We ran DFT-r2SCAN on a Zn atom (bonded to 4 O; 2.53 Å from the defect) at interstitial H (charge -1; as a hydroxyl; nearest metals Ga at 2.4 Å, Ga at 2.5 Å, Zn at 2.5 Å, Zn at 3.2 Å and In at 3.4 Å) in amorphous InGaZnO4 of low density (4.75 g/cm³) (remark: not checked against measurements; a learned potential made the glass; metals trap two of the electrons, and in HSE06 such forms are almost never as stable as charge +1; includes a lasting rearrangement of the glass; without the cell's charged background, about 0.2 eV higher per unit of positive charge; with the core hole its sign may differ) and found that its initial-state Zn 1s core-level binding energy shift relative to the Zn average in the defect-free film is 0.71 eV and its ΔEB(Zn 1s, initial state) with respect to the same site in the defect-free cell is 0.56 eV.